[optB86b-vdW] BN monolayer on a polar single-layer CuBiP₂Se₆ substrate, cells: √7×√7 on 1×1, rotation: 19°, strained to fit: polar layer, its dipole: toward BN, its contact side: with Cu (remark: not checked against measurements): valence band offset (BN VBM minus polar-layer VBM) = -0.462 eV, valence band maximum of BN relative to the vacuum level below the polar layer = -6.463 eV, CBO (BN CBM minus polar-layer CBM) = 3.002 eV, conduction band edge Ec of BN with respect to the vacuum level beneath the polar layer = -1.821 eV
[r²SCAN+rVV10] SiMe2(NMe2)2 adsorbed on bare monoclinic HfO2(-111), coverage 0.76 × 10¹⁴ cm⁻², molecular state (remark: not checked against measurements; at best metastable, as a reacted form is lower in r2SCAN+rVV10): E_ads (negative for stable adsorption) = -1.84 eV
[GGA-PBEsol] Cu [Fm-3m], solute Pb on the (100) surface, unreconstructed, with the step along [011], on the vicinal (9 -1 1) surface with terraces 11.4 Å wide, one Pb per 7.6 Å of step, with Pb attached to the step as an adatom: vertical distance above the unrelaxed step edge = 0.34 angstrom, lateral offset from the unrelaxed step edge toward the lower terrace = 2.60 angstrom, nearest Pb–Cu separation = 2.72 angstrom
[HSE06 on r²SCAN geometries] InGaZnO₄ in a low-density amorphous state at 5.24 g/cm³, O atom (bonded to 1 In and 2 Ga; 2.73 Å from the defect) at interstitial H (charge -1; as a hydroxyl; nearest metals In at 2.6 Å, Zn at 2.6 Å, Ga at 3.0 Å, Ga at 3.0 Å and Ga at 3.1 Å) (remark: such values missed their lab check; a learned potential made the glass; metals trap two of the electrons, and in HSE06 such forms are almost never as stable as charge +1): ¹⁷O C_Q = 4.87 MHz